Calculated properties

formula & space group & method & remark & net magnetic moment μ [μB per atom] \\
\hline
Ag2ScAlHf2Se8 & P2221 & HSE06 & - & 0.00 \\
HfZrRu2 & Fm-3m & r2SCAN & - & 0.00 \\
Y12Hf15N28 & R-3m & PBEsol & - & 0.00 \\
MnHfO4(AsO4) & P21/m & r2SCAN+rVV10 & - & 0.00 \\
In₈Ga₆AlMoF₃₂ & C2/m & r2SCAN & the magnetic order is undecided & 0.06 \\
MgInAlP₂Se & Pc & r2SCAN+rVV10 & - & 0.00 \\
Na6Ba3Zr26N39 & P1 & r2SCAN & - & 0.00 \\
post-perovskite CaRhO₃ & - & r2SCAN & the magnetic order is undecided & 0.20 \\
HfGe & P2₁/m & r2SCAN & - & 0.00 \\
CsNa2CuAg2Sb2 & C2/m & r2SCAN+rVV10 & - & 0.00 \\
AcSeF & P4/nmm & HSE06 & - & 0.00 \\
potassamide & P2₁/m & r2SCAN & - & 0.00 \\